First-principles data

compound & space group & case & method & minimum direct G0W0 band gap with spin-orbit coupling (HSE06 starting point) [eV] & minimum direct gap minus fundamental gap (G0W0 on HSE06, with spin-orbit coupling) [eV] \\
\hline
rhombohedral arsenic telluride & R3c & start: HSE06 & G0W0 from HSE06 (with r2SCAN's spin-orbit coupling added) & 1.74 & 0.14 \\